compound	system	method	remark	net charge on B from ground-state IAO population analysis [e]
SiO₂ on (110) silicon	added B atom (bonded to 2 O at 1.36 Å and 1 Si at 2.07 Å; 1.0 Å into the amorphous SiO2 from the interface) at a Si dangling bond (backed by two O and one Si) with B in place of the Si (charge 0; 1.0 Å into the amorphous SiO2 from the interface) in a stack	HSE06	one small model of the interface	0.42